First-principles data

HSE06+D3 predicts that the lithium palladium chloride Li2PdCl6 (#58) has a calculated smallest direct gap of 2.82 eV, a calculated density of 3.08 g cm⁻³ and an energy above the convex hull of competing phases of 23 meV per atom.
hybrid DFT (HSE06) gives tetragonal BiIO a calculated smallest direct gap of 2.63 eV. When BiIO (P4/nmm) is measured, the smallest direct gap is 1.94 eV (298 K, optical absorption).
DFT (r2SCAN) predicts that pretulite (O4PSc) has a calculated smallest direct gap of 5.42 eV.
hybrid DFT (HSE06) gives akimotoite (MgO3Si) (#148) a calculated smallest direct gap of 8.25 eV. When MgO3Si (enstatite, Pbca) is measured, the band gap is 8.8 eV (300 K, normal-incidence specular reflectance).